First-principles data

Calculations on neutral Ti on the Hf site in HfTi3C2 (P6_3/mmc) (48-atom supercell) with r²SCAN yield an average nearest-neighbor outward relaxation at the defect site of -0.014 Å and a maximum host-atom displacement Δr_max of 0.032 Å. With r²SCAN, we obtain for neutral Pd on the Rh site in RhPdIn2 (P4/mmm) (32-atom supercell) an average nearest-neighbor outward relaxation at the defect site of 0.021 Å and a maximum host-atom displacement Δr_max of 0.022 Å. Calculations on neutral Sb on the Sn site in Sr3Sn4Sb (I4/mcm) (32-atom supercell) with GGA-PBEsol yield an average nearest-neighbor outward relaxation at the defect site of 0.083 Å and a maximum host-atom displacement Δr_max of 0.126 Å. With r²SCAN, we obtain for neutral As on the In site (site 4 of 4) in In4Ga4P3As5 (Pm) (32-atom supercell) an average nearest-neighbor outward relaxation at the defect site of -0.018 Å and a maximum host-atom displacement Δr_max of 0.156 Å. Calculations on a neutral Mg-on-Sn antisite in Mg7InSn2 (I4/mmm) (30-atom cell) with r²SCAN yield an average nearest-neighbor outward relaxation at the defect site of -0.031 Å and a maximum host-atom displacement Δr_max of 0.168 Å. With r²SCAN, we obtain for neutral Al on the Nb site in NbWAlC (P-3m1) (32-atom supercell) an average nearest-neighbor outward relaxation at the defect site of -0.020 Å and a maximum host-atom displacement Δr_max of 0.030 Å. With r²SCAN, we obtain for neutral Co on the Ti site in TiCrCo2 (P4/mmm) (32-atom supercell) (remark: doubtful) an average nearest-neighbor outward relaxation at the defect site of -0.052 Å and a maximum host-atom displacement Δr_max of 0.055 Å. With r²SCAN, we obtain for neutral Nb on the Al site (site 6 of 6) in TaNb3Al12 (P2/m) (32-atom supercell) an average nearest-neighbor outward relaxation at the defect site of 0.028 Å and a maximum host-atom displacement Δr_max of 0.075 Å. With r²SCAN, we obtain for a neutral Ge vacancy (3-fold site) in Sr2Au2Ge3 (P21/m) (28-atom cell) an average nearest-neighbor outward relaxation at the defect site of 0.090 Å and a maximum host-atom displacement Δr_max of 0.615 Å. Calculations on a neutral vacant Ir site (8-fold site) in Hf4FeIr3 (I4/mmm) (32-atom supercell) with r²SCAN yield an average nearest-neighbor outward relaxation at the defect site of -0.062 Å and a maximum host-atom displacement Δr_max of 0.090 Å. With r²SCAN, we obtain for a neutral vacant Sn site in SnGe3 (I-42d) (32-atom supercell) an average nearest-neighbor outward relaxation at the defect site of -0.192 Å and a maximum host-atom displacement Δr_max of 0.214 Å. With r²SCAN, we obtain for a neutral vacant Ca site in Ca2Zn6Si3 (P31m) (33-atom supercell) an average nearest-neighbor outward relaxation at the defect site of -0.040 Å and a maximum host-atom displacement Δr_max of 0.104 Å. Calculations on neutral Nb on the Co site (site 6 of 6) in Nb3MoCo8 (Cm) (36-atom supercell) with GGA-PBEsol yield an average nearest-neighbor outward relaxation at the defect site of 0.074 Å and a maximum host-atom displacement Δr_max of 0.128 Å. Calculations on a neutral vacant Ca site in Ca2MgZn4Ge3 (P-4m2) (30-atom supercell) with r²SCAN yield an average nearest-neighbor outward relaxation at the defect site of -0.024 Å and a maximum host-atom displacement Δr_max of 0.066 Å. Calculations on a neutral vacant Ge site (site 3 of 3) in Sn2Ge3SeTe4 (Cm) (30-atom supercell) with r2SCAN+rVV10 yield an average nearest-neighbor outward relaxation at the defect site of 0.042 Å and a maximum host-atom displacement Δr_max of 0.164 Å. With r²SCAN, we obtain for a neutral vacant Ba site in Ba4P2S (I4_1/amd) (28-atom supercell) an average nearest-neighbor outward relaxation at the defect site of 0.619 Å and a maximum host-atom displacement Δr_max of 2.074 Å. Calculations on a neutral vacant Eu site in europium hafnate pyrochlore (44-atom supercell) with GGA-PBEsol yield an average nearest-neighbor outward relaxation at the defect site of 0.237 Å and a maximum host-atom displacement Δr_max of 0.391 Å. With r²SCAN, we obtain for a neutral vacant Sb site (next to 4 Al) in In3Al3As4Sb2 (Cm) (36-atom supercell) an average nearest-neighbor outward relaxation at the defect site of -0.107 Å and a maximum host-atom displacement Δr_max of 0.781 Å. With r²SCAN, we obtain for a neutral vacant Rh site (site 2 of 3) in La2MnRh4Ge3 (P-4m2) (30-atom supercell) (remark: not the ground state) an average nearest-neighbor outward relaxation at the defect site of -0.108 Å and a maximum host-atom displacement Δr_max of 0.139 Å. Calculations on a neutral S vacancy in PdNi2S4 (I41/amd) (28-atom cell) with r²SCAN yield an average nearest-neighbor outward relaxation at the defect site of 0.146 Å and a maximum host-atom displacement Δr_max of 0.298 Å. With r²SCAN, we obtain for a neutral vacant Mg site (next to 5 Al, 8 Mg and 1 Sr) in SrMg7Al5 (Cm) (26-atom supercell) an average nearest-neighbor outward relaxation at the defect site of -0.008 Å and a maximum host-atom displacement Δr_max of 0.230 Å. With r²SCAN, we obtain for a neutral vacant Ge site (5-fold site) in SrMg4Ge3 (P4/mmm) (32-atom supercell) an average nearest-neighbor outward relaxation at the defect site of -0.052 Å and a maximum host-atom displacement Δr_max of 0.157 Å. With r²SCAN, we obtain for a neutral vacant Ga site (site 1 of 2) in Ga2Al3P2Sb3 (R3m) (40-atom supercell) an average nearest-neighbor outward relaxation at the defect site of -0.211 Å and a maximum host-atom displacement Δr_max of 0.297 Å. With r²SCAN, we obtain for neutral Rh on the Ga site in RhPt2Ga2 (P-3m1) (45-atom supercell) an average nearest-neighbor outward relaxation at the defect site of 0.041 Å and a maximum host-atom displacement Δr_max of 0.082 Å.